Simulation summary

With TM, we obtain for PtSeO4 (I-4) (on the lattice of PtSO4) a calculated band gap of 1.29 eV.
With DFT-PBEsol, we obtain for tetragonal BaCdW2O8 (barium cadmium tungsten oxide) (I-4m2, no. 119) a calculated band gap of 3.06 eV.
Calculations on monoclinic Ba4AsSbBr2 (P2/m, no. 10) with DFT-PBEsol yield a calculated band gap of 0.77 eV.
Calculations on orthorhombic CsInBr3 (cesium indium bromide) (Imm2, no. 44) with DFT-PBEsol yield a calculated band gap of 2.62 eV.
Calculations on trigonal Ba3Au2Hg2As4 (barium gold mercury arsenide) (P-3m1, no. 164) with hybrid DFT (HSE06) yield a calculated band gap of 0.00 eV.
With DFT (r2SCAN), we obtain for orthorhombic In4GaP3Bi2 (Imm2, no. 44) a calculated band gap of 0.00 eV.
Calculations on orthorhombic intermetallic Ti2Zn3Ga (Pmm2, no. 25) (lattice parameters set to Zr2Zn3Ga values) with DFT (r2SCAN) yield a calculated band gap of 0.00 eV.
Calculations on tetragonal LaSi2NbO8 (I-4m2, no. 119) with DD-r²SCANH yield a calculated band gap of 4.50 eV.
Calculations on orthorhombic intermetallic MoAl (Pmma, no. 51) with WC yield a calculated band gap of 0.00 eV.
With B3PW91, we obtain for Mg3HfZr2Ir3In3 (Imm2) a calculated band gap of 1.60 eV.
Calculations on orthorhombic intermetallic SrAl2PtPb (Fmm2, no. 42) with hybrid DFT (HSE06) yield a calculated band gap of 0.00 eV.
Calculations on hexagonal intermetallic Ta2Ga (P63/mmc, no. 194) with hybrid DFT (HSE06) yield a calculated band gap of 0.00 eV.